Simulation summary

DFT (r2SCAN) predicts that Y2MgHf (No. 123) has a Drude plasma frequency of 2.01 eV, an rms electron group velocity at EF of 3.06 ×10⁵ m/s, a bulk resistivity × electron mean free path of 41.2 ×10⁻¹⁶ Ω m², a lowest plasma frequency ωp of 1.60 eV, a maximum plasma frequency of 2.18 eV and a resistivity × MFP along the best axis of 33.9 ×10⁻¹⁶ Ω m².
DFT (r2SCAN) predicts that BaBe8As6 (R-3) has an electron effective mass in the ab plane of 0.79 m_0 and an electron effective mass along c of 0.40 m_0.
DFT (r2SCAN) gives Ir2MnAl (No. 123) a mean Bader basin volume V_Bader of Ir of 20.5 Å³, a mean Bader basin volume V_Bader of Mn of 9.1 Å³ and a mean Bader basin volume V_Bader of Al of 4.4 Å³.
DFT (r2SCAN) predicts that Ba2Ag2Au4Al (No. 139) has a ρλ along the worst axis of 25.9 ×10⁻¹⁶ Ω m².
r²SCAN+rVV10 gives Sr2HgSbAs (No. 36) a calculated lowest direct bandgap of 0.20 eV and a calculated band-gap energy (incl. SOC) of 0.13 eV.
r²SCAN+rVV10 gives C18H17BrO2S (No. 2) an E_f of -0.10 eV atom⁻¹.
DFT (r2SCAN) predicts that copper silver selenide (AgCuSe) (No. 8) has an E_f of -0.10 eV atom⁻¹.
DFT (r2SCAN) predicts that Hf2ZrRu3 (No. 164) has an absorption cross section per particle volume (C_abs/V) for a small sphere immersed in water, 400 to 700 nm of 11 μm²/μm³ and an absorption cross section per particle volume (C_abs/V) for a small sphere immersed in water, 700 to 1350 nm of 4.7 μm²/μm³.
hybrid DFT (HSE06) gives C4H12O10Sr (No. 2) a calculated lowest direct bandgap of 6.23 eV and a calculated band-gap energy (incl. SOC) of 6.13 eV.
DFT (r2SCAN) gives Ba4Au3In (No. 25) a G-modulus of 11.2 GPa, a Young's modulus of elasticity of 29.8 GPa, a lateral contraction ratio ν of 0.33, a D_calc of 7.35 g/cm³, a bulk modulus of 29.2 GPa and a universal elastic anisotropy index of 0.28.
DFT (r2SCAN) predicts that CuSc5Se4 (No. 87) has a reflectivity (450 nm) of 30 %, a reflectivity (550 nm) of 36 %, a reflectivity (633 nm) of 42 % and a reflectivity (650 nm) of 43 %.
hybrid DFT (HSE06) predicts that Na2AgSnCl8 (No. 2) has a calculated lowest direct bandgap of 1.65 eV and a calculated band-gap energy (incl. SOC) of 1.61 eV.